Computed values

At the r²SCAN level, NaH2PO4·2H2O (P212121) shows a root-mean-square displacement of Na along one axis at 298 K of 0.140 angstrom, a root-mean-square displacement of H along one axis at 298 K of 0.191 angstrom, a root-mean-square displacement of P along one axis at 298 K of 0.111 angstrom and a root-mean-square displacement of O along one axis at 298 K of 0.146 angstrom. According to r²SCAN+U, BaYFeO4 (Pnma) has a root-mean-square displacement of Ba along one axis at 298 K of 0.080 angstrom, a root-mean-square displacement of Y along one axis at 298 K of 0.062 angstrom, a root-mean-square displacement of Fe along one axis at 298 K of 0.063 angstrom and a root-mean-square displacement of O along one axis at 298 K of 0.082 angstrom. According to r²SCAN, SnAs2O4 (P21/c) has a root-mean-square displacement of Sn along one axis at 298 K of 0.126 angstrom, a root-mean-square displacement of As along one axis at 298 K of 0.121 angstrom and a root-mean-square displacement of O along one axis at 298 K of 0.141 angstrom. At the r²SCAN level, Sr2Ge (Fm-3m) shows a root-mean-square displacement of Sr along one axis at 298 K of 0.121 angstrom and a root-mean-square displacement of Ge along one axis at 298 K of 0.107 angstrom. At the r²SCAN level, YAuSnS3 (Pnma) shows a root-mean-square displacement of Y along one axis at 298 K of 0.101 angstrom, a root-mean-square displacement of Au along one axis at 298 K of 0.126 angstrom, a root-mean-square displacement of Sn along one axis at 298 K of 0.119 angstrom and a root-mean-square displacement of S along one axis at 298 K of 0.105 angstrom. According to r²SCAN+U, CaNiP2O7 (P-1) has a root-mean-square displacement of Ca along one axis at 298 K of 0.103 angstrom, a root-mean-square displacement of Ni along one axis at 298 K of 0.075 angstrom, a root-mean-square displacement of P along one axis at 298 K of 0.067 angstrom and a root-mean-square displacement of O along one axis at 298 K of 0.090 angstrom. According to r²SCAN+rVV10, Rb6OTe2 (P-3m1) has a root-mean-square displacement of Rb along one axis at 298 K of 0.167 angstrom, a root-mean-square displacement of O along one axis at 298 K of 0.145 angstrom and a root-mean-square displacement of Te along one axis at 298 K of 0.140 angstrom. According to r²SCAN, ThCr2Si2-type SmIr2Si2 has a root-mean-square displacement of Sm along one axis at 298 K of 0.067 angstrom, a root-mean-square displacement of Ir along one axis at 298 K of 0.055 angstrom and a root-mean-square displacement of Si along one axis at 298 K of 0.062 angstrom. According to r²SCAN+U, MnPtSnO6 (P42nm) has a root-mean-square displacement of Mn along one axis at 298 K of 0.052 angstrom, a root-mean-square displacement of Pt along one axis at 298 K of 0.046 angstrom, a root-mean-square displacement of Sn along one axis at 298 K of 0.053 angstrom and a root-mean-square displacement of O along one axis at 298 K of 0.076 angstrom. At the r²SCAN level, Hf5Sn4 (P63/mcm) shows a root-mean-square displacement of Hf along one axis at 298 K of 0.074 angstrom and a root-mean-square displacement of Sn along one axis at 298 K of 0.073 angstrom. At the r²SCAN level, ordered FeSe0.5S1.5 (Pm) shows a root-mean-square displacement of Fe along one axis at 298 K of 0.052 angstrom, a root-mean-square displacement of Se along one axis at 298 K of 0.054 angstrom and a root-mean-square displacement of S along one axis at 298 K of 0.058 angstrom. According to r²SCAN+U+rVV10, TlMnCl3 (Pnma) has a root-mean-square displacement of Tl along one axis at 298 K of 0.164 angstrom, a root-mean-square displacement of Mn along one axis at 298 K of 0.129 angstrom and a root-mean-square displacement of Cl along one axis at 298 K of 0.134 angstrom. At the r²SCAN level, Ca4PdO6 (R-3c) shows a root-mean-square displacement of Ca along one axis at 298 K of 0.080 angstrom, a root-mean-square displacement of Pd along one axis at 298 K of 0.056 angstrom and a root-mean-square displacement of O along one axis at 298 K of 0.085 angstrom. According to r²SCAN, SrSnGeO5 (C2/c) has a root-mean-square displacement of Sr along one axis at 298 K of 0.103 angstrom, a root-mean-square displacement of Sn along one axis at 298 K of 0.063 angstrom, a root-mean-square displacement of Ge along one axis at 298 K of 0.065 angstrom and a root-mean-square displacement of O along one axis at 298 K of 0.088 angstrom. According to r²SCAN, RuGa3 (P42/mnm) has a root-mean-square displacement of Ru along one axis at 298 K of 0.057 angstrom and a root-mean-square displacement of Ga along one axis at 298 K of 0.092 angstrom. At the r²SCAN level, Ca(SCN)2 (C2/c) shows a root-mean-square displacement of Ca along one axis at 298 K of 0.118 angstrom, a root-mean-square displacement of C along one axis at 298 K of 0.117 angstrom, a root-mean-square displacement of N along one axis at 298 K of 0.131 angstrom and a root-mean-square displacement of S along one axis at 298 K of 0.142 angstrom.